Computed values

At the RPBE level, a Mn_Si substitutional defect at the Σ5 (210)[001] symmetric tilt GB in NiSi2 (fluorite) (one impurity atom per 1.30 nm²) (remark: not checked against measurements) shows a lowest segregation energy, referenced to a substitutional site in bulk NiSi2 (negative values favour segregation) of -0.09 eV.
At the r2SCAN level, Ni substituting for Si at the coincidence interface of Si-terminated NiSi2(111) with O-terminated α-quartz SiO2(0001) (substituting on the most open Si site, one antisite atom per 0.88 nm², matched at 7:4 surface cells, rotated by 19.1°, SiO2 strained by 2.4% and 2.4%) (remark: not checked against measurements; an idealized interface, with no sites tried inside the SiO2; the partner has distorted) shows an E_seg vs. substitutional solute in bulk NiSi2 (E_seg < 0: segregation favored) of 2.06 eV.